First-principles data

At the r2SCAN level, ZrC (space group Fm-3m) (in tension along [110], other stresses relaxed) shows a tensile stress (true) at 1% extension of 3.99 GPa, a tensile stress (true) at 2.5% extension of 9.71 GPa, a tensile stress (true) at 5% extension of 18.4 GPa, a tensile stress (true) at 7.5% extension of 26.0 GPa, a tensile stress (true) at 10% extension of 32.5 GPa and a tensile stress (true) at 12.5% extension of 38.1 GPa.

According to PBEsol, a periodically ordered alloy containing 1 Pt_Ru per 16 Ru lattice sites in Ru (space group P6_3/mmc) (neutral Ru15Pt cell of symmetry P-6m2, in tension along [0001], other stresses relaxed) has a tensile stress (true) at 1% extension of 5.88 GPa, a tensile stress (true) at 2.5% extension of 14.1 GPa, a tensile stress (true) at 5% extension of 26.2 GPa, a tensile stress (true) at 7.5% extension of 35.8 GPa, a tensile stress (true) at 8.8% extension of 39.1 GPa and a tensile stress (true) at 9.4% extension of 40.3 GPa.